Computed values

crystal	case	theory	F-Zn separation at the saddle point (bond formed in the reaction) [Å]	C-O separation at the saddle point (bond formed in the reaction) [Å]	C-F separation at the saddle point (bond broken in the reaction) [Å]	minimum possible magnitude of the TS imaginary frequency [cm-1]
pristine wurtzite ZnO(10-10)	ligand transfer O* + CF4 → O-CF3* + F*, which hands F to a top Zn atom (originally bonded to 3 O), surface unit cell of 1.34 nm²	r2SCAN+rVV10	1.95	2.07	1.81	328